1. a parallel bilayer of Bi2Te3 in AbCaB AbCaB stacking, sites lettered from the bottom, anions in capitals: DFT (LDA) (remark: not checked against measurements) energy relative to AbCaB CaBcA stacking 78.16 meV per unit cell, interlayer spacing between the facing atomic planes 2.912 Å, interlayer shear mode of rigid layers 9.3 cm-1, interlayer breathing mode of rigid layers 20.6 cm-1
2. gaseous MnCl3, name: manganese trichloride: binary-encounter-Bethe (BEB) theory on G0W0 levels//ωB97X-D3(BJ) (remark: not checked against measurements) total electron-impact ionization cross section at 12 eV 0.0778 Å², total electron-impact ionization cross section at 15 eV 1.68 Å², total electron-impact ionization cross section at 20 eV 4.88 Å², total electron-impact ionization cross section at 30 eV 9.03 Å², total electron-impact ionization cross section at 50 eV 12.4 Å², total electron-impact ionization cross section at 70 eV 13.1 Å²
3. reaction Ni(CH3N(CH2)CH2CH(CH3)O)(dmap)* → Ni(dmap)* + CH3N(CH2)CH2CH(CH3)O* on Ni(111), dmap: 1-dimethylamino-2-propoxide: harmonic transition-state theory on rev-vdW-DF2 (remark: this method missed its lab check on barriers; the barrier may be too low, as DFT didn't follow the whole path) log10 of the forward rate constant in s⁻¹ (200 °C) 5.1, log10 of the forward rate constant in s⁻¹ (300 °C) 6.5, log10 of the forward rate constant in s⁻¹ (400 °C) 7.4, log10 of the backward rate constant in s⁻¹ (300 °C, per site at unit coverages) 6.1
4. amorphous GaZnO_x (Ga/Zn = 1/2), O atom (bonded to 4 Zn; 2.93 Å from the defect) at interstitial H (charge -1; as H on metal; nearest metals Zn at 1.7 Å, Zn at 1.8 Å, Zn at 2.7 Å, Zn at 3.0 Å and Zn at 3.3 Å): LAK on r2SCAN geometries (remark: such values missed their lab check; a learned potential made the glass; usually not the lowest form at this charge; includes a lasting rearrangement of the glass) quadrupole coupling C_Q of ¹⁷O 1.76 MHz